Calculated properties

Ti$_{12}$PtIn$_3$ intermetallic (P4/mmm, No. 123), neutral vacant Ti site (VTi) (site 4 of 5), 32-atom host supercell by SG4 => density of electronic states g(E) within roughly 0.4 eV on either side of the Fermi level 1.432 states/eV per atom
magnesium zirconium selenide (MgZrSe$_2$) (P6$_3$/mmc, No. 194) by r2SCAN+D3(BJ)+SOC => electron effective mass m* 0.59 m₀
ScGeBiTe4 (R3m), sheet, 1 layer by vdW-DF2 => hole conductivity effective mass (directional harmonic mean) 0.460 m₀
Sn$_4$Sb$_3$Te (Cmmm, No. 65), I atom occupying a Te lattice site (ITe), 1 out of 4 by r²SCAN => density of electronic states g(E) within roughly 0.4 eV on either side of the Fermi level 0.450 states/eV per atom
Ga$_2$Te$_5$ (digallium pentatelluride) (C2/m, No. 12) by rev-vdW-DF2 => formation energy -0.21 eV per atom
TlCoBiCl6 (P312), S substituting for Cl, 1 in 18 by GGA-PBEsol => total spin moment per cell 8 μB, maximum local spin moment 2.482 μB
CaV3O8 (C2/m) by r²SCAN => formation energy -2.75 eV per atom
WPt$_5$ intermetallic (R32, No. 155), (10$\bar{1}$0) surface plane, thickness t = 8.3 Å by SG4 => density of electronic states g(E) within roughly 0.2 eV on either side of the Fermi level 0.863 states/eV per atom
Sr2NiCu3Si2 (P3m1), (11-20) surface, 8.1 Å film by WC => calculated bandgap energy 0.00 eV
Co$_2$Pd$_3$Ni$_3$ intermetallic (Cm, No. 8), neutral antisite Ni on the Pd sublattice (NiPd) (next to 4 Co, 5 Ni and 3 Pd), 24-atom host supercell by r²SCAN => density of electronic states g(E) within roughly 0.4 eV on either side of the Fermi level 1.022 states/eV per atom, spin polarization ratio near the Fermi energy -71.59 %, total spin moment per cell 22.07 μB, maximum local spin moment 2.137 μB
In$_2$Sn$_5$ intermetallic (Immm, No. 71), (010) surface plane, thickness t = 11.2 Å by HSE => calculated bandgap energy 0.00 eV
hafnium niobium aluminum carbide (Hf$_4$Nb$_2$Al$_3$C$_3$) (C2/c, No. 15), neutral C interstitial (C$_{\mathrm{i}}$), 24-atom supercell, elemental reference states by GGA-PBEsol (remark: doubtful: the cell, or its vacuum, may be too small for this result) => defect formation enthalpy ΔH$_f$ 1.13 eV